Formula; Symmetry; System; Theory; Remark; Result
non-crystalline In-Ga oxide of metal composition In:Ga = 1:1; -; "O atom (bonded to 2 In and 1 Ga; 2.77 Å from the defect) at interstitial H (charge -1; as a hydroxyl; nearest metals In at 2.6 Å, In at 2.7 Å, Ga at 2.8 Å, In at 2.8 Å and In at 3.0 Å)"; LAK on r2SCAN geometries; "such values missed their lab check; a learned potential made the glass; the structure isn't a minimum in HSE06; metals trap two of the electrons, and in HSE06 such forms are almost never as stable as charge +1; includes a lasting rearrangement of the glass"; ¹⁷O quadrupolar coupling constant C_Q 4.86 MHz
4H-SiC; P63mc; vacancy of C next to interstitial H, 4H polytype, charge 0, spin 1/2, on the quasi-cubic site of C, about Cs symmetry, nucleus: H with 2 Si at 1.56 to 1.75 Å, part of the defect, 1.75 Å from the atom with the most spin; HSE06; -; "¹H A-tensor principal component of least magnitude -20.0 MHz; median-magnitude eigenvalue of A(¹H) -82.4 MHz; ¹H principal hyperfine coupling constant (largest in magnitude) -83.5 MHz"
α-cristobalite SiO2(101) with 4.9 Q³ silanols/nm²; -; "Cl atom (in Cl2H2HfN; bonded to Hf; one of 2 alike) of the adsorbed product of the step O-HfCl3* + NH3 → O-HfCl2(NH2)* + HCl (earlier: HfCl4 binds at O-H and loses Cl as HCl), adsorbate coverage of 0.61 per nm²"; r2SCAN on r2SCAN+rVV10 geometries; the product may have lower forms; "net Bader charge of the chlorine atom in the ground state -0.61 e; Bader atomic charge q(Cl) in the core-hole final state, hole charge counted 0.12 e; ΔN_Bader of the adsorbate (core-hole state minus ground state, overestimates charge transfer) 0.15; initial-state ΔBE(Cl 2p3/2) range across like atoms (max − min) 0.20 eV"
interlayer of chlorine (11.5 atoms/nm²) sandwiched between the Al-terminated and Al2-terminated (110) surfaces of θ-phase CuAl2; -; stack order bottom → top, close-packed rows ∥; PBEsol; "the same calculation in r2SCAN missed its lab check; an idealized interface; a small or negative work is unsure; a lower structure may exist"; W_sep (weakest cleavage plane) 0.02 J m-2
gas-phase ion-pair formation e⁻ + SiH3Me → SiH3⁺ + CH3⁻ + e⁻; -; -; r2SCAN-D4//ωB97X-D3(BJ); not checked against measurements; Eth (thermochemical, 0 K) 11.92 eV
ferroelectric Pca21-phase HfO2 with uncompensated V_O (1.56% of O sites); -; variable-cell relaxation to zero stress, Hf32O63 supercell; r2SCAN+rVV10; -; "density 10.559 g/cm³; effective polar phonon frequency 314 1/cm"
a-In–Ga–Zn–O with cation ratio In:Ga:Zn = 2:2:1; -; O atom (bonded to 2 In and 1 Ga at 1.80 to 2.12 Å) (the lower in coupling of 2 such), defect-free, melt-quenched sample 2; LAK on r2SCAN geometries; "such values missed their lab check; a learned potential made the glass"; ¹⁷O quadrupolar coupling constant C_Q -3.57 MHz
the gas-phase dissociative electron attachment e⁻ + TiF4(SMe2) → TiF3(SMe2) + F⁻; -; -; ωB97M-V//ωB97X-D3(BJ); not checked against measurements; Eth (thermochemical, 0 K) 1.94 eV
gas-phase dissociation Ru(EtCp)Et(CO)2⁻ → RuEt(CO)2 + EtCp⁻; -; -; ωB97M-V//ωB97X-D3(BJ); not checked against measurements; reaction energy for dissociation at 0 K 2.19 eV
CH3OH* dissociation to CH3O* and H* on the Mo/N termination of β-Mo2N(001); -; -; harmonic transition-state theory on r2SCAN+rVV10//rev-vdW-DF2; the same calculation in rev-vdW-DF2 missed its lab check on barriers; "log10 of the forward rate constant in s⁻¹ at 200 °C 8.9; log10 of the forward rate constant in s⁻¹ at 300 °C 9.5; log10 of the forward rate constant in s⁻¹ at 400 °C 10.0; log10 of the reverse rate constant in s⁻¹ at 300 °C, per site at unit coverages 1.5; log10 of the reaction probability per incident gas molecule at 300 °C 0.0"
amorphous indium gallium zinc oxide (In:Ga:Zn = 5:1:3 in atomic ratio) with interstitial hydrogen; -; structure 1, 168 atoms per cell, EF = EC, μ = ½E(H2); DD-PBE0; "a learned potential made the glass; not checked against measurements"; "formation energy of the energetically most favourable site, charge +1 -1.03 eV; ΔEf(q = -1) at the lowest-energy site, with q = -1 limited to the hydride 0.24 eV; minimum E_form over sites (q = -1, hydroxyl next to 2 trapped electrons) 0.23 eV"
Hf2Cd; I4/mmm, tetragonal; r2SCAN lattice parameters and atomic positions; HSE06; -; "ρ₀λ product along a (constant mean free path approximation) 19.1 ×10⁻¹⁶ Ω m²; product of bulk resistivity and electron mean free path for current along c, with constant mean free path 24.9 ×10⁻¹⁶ Ω m²; ratio λ/⟨σ⟩ of mean free path to direction-averaged conductivity (constant λ) 20.7 ×10⁻¹⁶ Ω m²"
fifth intermediate in the aqueous cleavage of the Ta-O bond of TaO(OH)2-OTaO(OH)2 (a cluster model of Ta2O5) by two HF; -; "3 further explicit waters, etchant at 1 mol/L, its parts already together, a path on which the metal first binds the new group; at this point: with the bond whole and a new group other than water on the metal"; ωB97M-V/SMD//B3LYP-D4; -; "Wiberg bond order (WBO) of the tantalum–oxygen bond to the leaving group 0.12; intrinsic atomic orbital partial charge on the central tantalum atom 1.99 e; IAO charge q(O) of the leaving atom -0.70 e"
GeSi3; P-4m2, tetragonal; Bi atom occupying a Si lattice site (Bi_Si), ordered alloy, host site 2g (neighbors: 2 × Si, 2 × Ge, ⟨d⟩ = 2.38 Å); DD-RSH-CAM; "spin-orbit coupling matters here, and is left out; a less sure level; may be too deep; this method missed its lab check"; "ε(+1/0) − Ev 0.73 eV; donor ionization energy (+1/0) 0.17 eV"
polar Pca2₁ phase of HfO2 with 3.12 cat.% Gd and 3.12 cat.% Nb; -; 0 GPa, one Hf30GdNbO64 quasirandom supercell, spatially uniform +P to −P switching, cross-plane oxygen motion through Pbcm; r2SCAN+rVV10; 4f levels left out; "volume per cation at the transition state 32.46 Å3; theoretical band-gap energy (at the transition state) 3.72 eV"
the gas-phase dissociative electron attachment e⁻ + PHCl2 → PCl2 + H⁻; -; -; ωB97M-V//ωB97X-D3(BJ); not checked against measurements; Eth (thermochemical, 0 K) 2.30 eV